Compound, Symmetry, Case, Method, Remark, Result
Cd3HgSe3S, Amm2, -, PET-OMat-S (machine-learned potential), -, energy of formation -0.50 eV per atom
HfGe2Si3N8, R-3m, "N(i)^×, 28-atom cell, from the pure elements", MACE-MPA-0 (machine-learned potential), -, defect formation energy 2.09 eV
Rb11SrK4Zn8Ge8, Cm, -, r²SCAN, doubtful, computed widest gap near the Fermi level 0.480 eV
CsMnAs, P4/nmm, -, PBEsol+DMFT, -, largest lasting moment of a d shell in the paramagnet 3.403 μB; largest instantaneous moment of a d shell 3.593 μB
Pt3Ga, -, "(101) slab, about 9 Å thick, with Pd for the outermost Pt", HSE, -, work function 4.88 eV
LaAg3Zn2, P6/mmm, -, r²SCAN+SOC, -, density of states within about 0.4 eV of the Fermi level 0.535 states/eV per atom
MgPb2SnTe4, P2/m, "neutral Mg-on-Pb antisite (site 2 of 2), 32-atom cell, from the pure elements", PET-OMAD-S (machine-learned potential), -, defect formation energy -0.65 eV
Ca2RhAgN, P4/mmm, "Cd substituting for Ca, 1 in 12", r²SCAN+D3(BJ)-ATM, -, substitution energy 2.09 eV
Ag4Sn, I4/m, -, r²SCAN+D3(BJ)+SOC, -, density of states within about 0.2 eV of the Fermi level 0.248 states/eV per atom
Fe2AlSi, P4/mmm, "Cu substituting for Fe, 1 in 16", SOGGA, -, density of states within about 0.4 eV of the Fermi level 0.754 states/eV per atom
MnFeCo6Ni6, P-6, -, HSE, -, net moment 1.58 μB per atom
LaCoNi, P-6m2, -, HISS, "doubtful: the average over energy may be far from the value at the Fermi level itself, and can even change the other way", density of states within about 0.4 eV of the Fermi level 0.432 states/eV per atom
Hf3N2(10-11) surface, R-3c, 6.8 Å film, LDA, doubtful: it includes the strain energy of another functional's geometry, surface energy 2.89 J/m²
ZrAuGa, P-6m2, -, r²SCAN, -, volume 18.5 Å³ per atom
CsAgCdTe2, I-4m2, -, HSE12s, -, computed widest gap near the Fermi level 1.830 eV; computed gap between filled and empty levels 1.830 eV
LaMoN2, P4/mmm, -, SOGGA, -, volume 13.8 Å³ per atom
Be2Zn3SSe4, I-4m2, "neutral Be interstitial, 50-atom cell, from the pure elements", SevenNet-0 (machine-learned potential), doubtful, defect formation energy 0.96 eV
La3Pt2Ge4, C2/m, -, r²SCAN+SOC, doubtful: it includes the strain energy of another functional's geometry, energy of formation -1.11 eV per atom
Y4Al4O11, Pm, -, HSE, -, lattice constant a 5.166 Å; lattice constant b 7.326 Å; lattice constant c 5.317 Å
CsRbH2, P4/mmm, -, HSE06@PBE, -, computed widest gap near the Fermi level 3.392 eV; computed gap between filled and empty levels 3.392 eV
Sc2ZrCo3, P-3m1, "neutral Co-on-Zr antisite, 36-atom cell, from the pure elements", r²SCAN+rVV10, doubtful: it includes the strain energy of another functional's geometry, defect formation energy 1.79 eV
Mg3Cd3S5Se, Pm, "Bi substituting for Mg (site 3 of 3), 1 in 6", MACE-MPA-0 (machine-learned potential), -, substitution energy 3.20 eV
NbBC, P-6m2, -, PET-OMAD-S (machine-learned potential), -, shear modulus (Hill average) 169.6 GPa; Young's modulus (Hill average) 425.2 GPa; highest zone-centre vibration of the computed cell 898.6 cm⁻¹; Poisson's ratio (Hill average) 0.254; longitudinal speed of sound in a polycrystal 8.534 km/s; transverse speed of sound in a polycrystal 4.902 km/s
Ga8TeSe3S4, Pm, "Br(S) (site 1 of 4), 1 in 8", r²SCAN+D3(BJ), -, substitution energy 1.30 eV
CaIn2SnO6, R3, "F(i)^×, 30-atom cell, from the pure elements", r²SCAN, -, defect formation energy 0.03 eV
Ti2MoC3, Pnma, "(001) surface, 9.1 Å film", GGA-PBEsol, -, work function 4.24 eV
Mg2NiBr6, C2/m, -, LDA, doubtful: it includes the strain energy of another functional's geometry, energy of formation -1.37 eV per atom
Zr2Ir3PtSi4, P-4m2, "Zr(Ir)^× (4-fold site), 40-atom cell", mBEEF, -, density of states within about 0.4 eV of the Fermi level 0.350 states/eV per atom
MnPt9Sn2, P4/mmm, "V(Sn)^×, 24-atom cell", GGA-PBEsol, -, density of states within about 0.4 eV of the Fermi level 0.772 states/eV per atom; spin polarisation near the Fermi level 18.73 %; net spin moment of the cell 8.452 μB; largest spin moment on one atom 3.884 μB
CsInVCl6(11-20) surface, P312, 9.8 Å film, PBEsol+DMFT, not the ground state, largest lasting moment of a d shell in the paramagnet 2.944 μB; largest instantaneous moment of a d shell 3.040 μB
double perovskite In2MnNiO6(010) surface, -, 10.6 Å film, HSE, -, largest spin moment on one atom 2.827 μB
PbCdI4, C2/m, -, PET-OMat-S+D3(BJ) (machine-learned potential), -, volume 38.9 Å³ per atom